{"formula": "tetragonal Ga2TeS", "sg": "#123", "case": "at 1 GPa", "xc": "DFT (PBEsol)", "mean atomic volume [Å3/atom]": 21}
{"formula": "chalcopyrite CuBSe2", "case": "at 12 GPa", "xc": "DFT (PBEsol)", "mean atomic volume [Å3/atom]": 15}